{"compound": "hydroxylated (101) face of α-cristobalite SiO2 with 4.9 OH nm⁻² present as single silanols", "system": "band of the bend of OH bonded to Si (mixed with the Si-O stretch of OH bonded to Si; one mode per cell) at the reacting site after the step O-HfCl3* + H2Se → O-HfCl2(SeH)* + HCl (earlier: HfCl4 binds at O-H and loses Cl as HCl), 1.6 nm² supercell", "method": "r2SCAN+rVV10", "remark": "not checked against measurements; the product may have lower forms", "surface-normal component of the infrared intensity per cell [km/mol]": 3.5}